Computed values

1. bilayer of H-WSTe (Te-W-S from the bottom) on H-WSTe (S-W-Te from the bottom) in AbA AbA stacking, sites lettered from the bottom, anions in capitals: LDA (remark: not checked against measurements) total energy relative to the AbA BcB configuration 61.83 meV per unit cell, distance from the top atomic plane of the lower layer to the bottom atomic plane of the upper layer 4.214 angstrom
2. a bilayer of H-MoSeTe (Te-Mo-Se from the bottom) on H-MoSeTe (Se-Mo-Te from the bottom) in AbA AbA stacking, sites lettered from the bottom, anions in capitals: LDA (remark: not checked against measurements) total energy relative to the AbA BcB configuration 70.90 meV per unit cell, distance from the top atomic plane of the lower layer to the bottom atomic plane of the upper layer 4.211 angstrom